When neutral Ga on the As site (Ga_As) (site 1 of 2) in As₄Ga₅P [Cm] (30-atom cell) is calculated with DFT (PBEsol), the computed largest energy gap near the Fermi level is 0.255 eV and the computed energy gap between occupied and unoccupied states is 0.000 eV. As measured, GaP0.2As0.8 (alloy, F-43m) has a band gap of 1.67 eV (polycrystal, 1e+17 carriers per cm³, 300 K, direct, electroreflectance).

When a neutral O vacancy (next to 2 Ge and 1 Si) in GeSiO4 [Cmmm] (24-atom cell) is calculated with DFT-LDA, the computed largest energy gap near the Fermi level is 2.103 eV and the computed energy gap between occupied and unoccupied states is 2.103 eV.

We ran DFT-LDA on Mg₃O₄Zn [Pm3̄m] and found that its computed largest energy gap near the Fermi level is 2.074 eV and its computed energy gap between occupied and unoccupied states is 2.074 eV.

We ran HSE06@PBE on C substituting for N in Si2N2O [Cmc21] (1 in 12) and found that its computed largest energy gap near the Fermi level is 3.466 eV, its computed energy gap between occupied and unoccupied states is 2.790 eV, its total spin magnetic moment of the cell is 1 Bohr magnetons and its largest single-site spin moment (m_max) is 0.236 Bohr magnetons.